{"compound": "Mg2Ni3O8", "space_group": "P63mc", "method": "DFT (PBEsol)", "formation energy [eV per atom]": -1.35}
{"compound": "YGaS2H2", "space_group": "Pmm2", "method": "PET-MAD-S 1.6 (machine-learned potential)", "formation energy [eV per atom]": -0.73}
{"compound": "ZnCdPbO3", "space_group": "P4mm", "method": "MACE-MPA-0 (machine-learned potential)", "remark": "doubtful: it includes the strain energy of another functional's geometry", "formation energy [eV per atom]": -1.04}
{"compound": "Sr2PbTiO6", "space_group": "I4/m", "method": "LAK", "remark": "doubtful: it includes the strain energy of another functional's geometry", "formation energy [eV per atom]": -2.69}
{"compound": "TaVN2", "space_group": "Imm2", "method": "BLYP", "remark": "doubtful: it includes the strain energy of another functional's geometry", "formation energy [eV per atom]": -1.04}
{"compound": "Heusler Co2NiGe", "space_group": "Fm-3m", "method": "SevenNet-l3i5 (machine-learned potential)", "formation energy [eV per atom]": -0.14}
{"compound": "AgNaBeF4", "space_group": "P63", "method": "MS2", "remark": "doubtful: it includes the strain energy of another functional's geometry", "formation energy [eV per atom]": -2.38}
{"compound": "Ca2SO", "space_group": "P4/mmm", "method": "DFT (PBEsol)", "formation energy [eV per atom]": -2.37}
{"compound": "ordered Ta0.4Nb0.6C", "space_group": "P-6m2", "method": "SevenNet-l3i5 (machine-learned potential)", "formation energy [eV per atom]": -0.16}
{"compound": "ordered Mg0.6Zn0.4S0.6Se0.4", "space_group": "R3m", "method": "revTPSS", "remark": "doubtful: it includes the strain energy of another functional's geometry", "formation energy [eV per atom]": -1.13}
{"compound": "In2GaSb3", "space_group": "P-3m1", "method": "DFT (r2SCAN)", "formation energy [eV per atom]": 0.00}
{"compound": "Ti3W2Si3", "space_group": "P63/mcm", "method": "DFT (PBE)", "formation energy [eV per atom]": -0.58}
{"compound": "Sr2TiSnO6", "space_group": "Pmm2", "method": "DFT (r2SCAN)", "remark": "doubtful: it includes the strain energy of another functional's geometry", "formation energy [eV per atom]": -2.99}
{"compound": "Pt2GePb", "space_group": "Pmn21", "method": "PET-OMat-S (machine-learned potential)", "formation energy [eV per atom]": -0.31}
{"compound": "LiAgCl2", "space_group": "R-3m", "method": "LAK", "remark": "doubtful: it includes the strain energy of another functional's geometry", "formation energy [eV per atom]": -1.45}
{"compound": "spinel CdCr2S4", "space_group": "Fd-3m", "method": "PET-OMat-S (machine-learned potential)", "formation energy [eV per atom]": -0.71}
{"compound": "Fe3Ni3Cd2C2", "space_group": "P4mm", "method": "PET-OMat-S (machine-learned potential)", "formation energy [eV per atom]": 0.06}
{"compound": "cubic CsGeI3", "space_group": "Pm-3m", "method": "DFT (PBEsol)", "formation energy [eV per atom]": -1.03}
{"compound": "Na6SiSe", "space_group": "P-6m2", "method": "SCAN", "remark": "doubtful: it includes the strain energy of another functional's geometry", "formation energy [eV per atom]": -0.36}
{"compound": "ordered Cd0.2Hg0.8S0.8Te0.2", "space_group": "R3m", "method": "DFT (PBE)", "formation energy [eV per atom]": -0.21}
{"compound": "AuAlGa", "space_group": "F-43m", "method": "DFT (r2SCAN)", "formation energy [eV per atom]": -0.36}
{"compound": "SnCO4", "space_group": "C2", "method": "MACE-MPA-0+D3(BJ) (machine-learned potential)", "formation energy [eV per atom]": -1.44}
{"compound": "ErNi9P5", "space_group": "P63/mmc", "method": "DFT (PBE)", "formation energy [eV per atom]": -0.62}
{"compound": "Ga4Se3Te3", "space_group": "Cm", "method": "SevenNet-0 (machine-learned potential)", "remark": "doubtful: it includes the strain energy of another functional's geometry", "formation energy [eV per atom]": -0.25}
{"compound": "ordered Mg0.25Cd0.5Zn0.25Se", "space_group": "P3m1", "method": "MACE-MPA-0+D3(BJ) (machine-learned potential)", "formation energy [eV per atom]": -0.76}
{"compound": "AuLiAl4", "space_group": "Cccm", "method": "revPBE", "remark": "doubtful: it includes the strain energy of another functional's geometry", "formation energy [eV per atom]": -0.15}
{"compound": "hexagonal BaZrSe3", "space_group": "P63/mmc", "method": "MACE-MPA-0 (machine-learned potential)", "formation energy [eV per atom]": -1.60}
{"compound": "MgTa2O6", "space_group": "P42/mnm", "method": "RPBE", "remark": "doubtful: it includes the strain energy of another functional's geometry", "formation energy [eV per atom]": -2.66}
{"compound": "Co2NiCu", "space_group": "Cm", "method": "DFT (r2SCAN)", "remark": "doubtful: it includes the strain energy of another functional's geometry", "formation energy [eV per atom]": 0.08}
{"compound": "MgCdGa4O8", "space_group": "F-43m", "method": "SevenNet-l3i5 (machine-learned potential)", "formation energy [eV per atom]": -1.87}
{"compound": "MnCo2Ni", "space_group": "P4/mmm", "method": "DFT (PBEsol)", "formation energy [eV per atom]": 0.02}
{"compound": "Ta3Nb2VN6", "space_group": "P3", "method": "DFT (LDA)", "remark": "doubtful: it includes the strain energy of another functional's geometry", "formation energy [eV per atom]": -1.76}